Simulation summary

compound & symmetry & functional & remark & formation energy per atom [eV atom⁻¹] \\
\hline
MgCd4S2Se3 & R3m & rVV10 & doubtful: it includes the strain energy of another functional's geometry & -0.76 \\
Zr₃SSe₃Te₂ & P3m1 & r2SCAN meta-GGA & doubtful: it includes the strain energy of another functional's geometry & -1.43 \\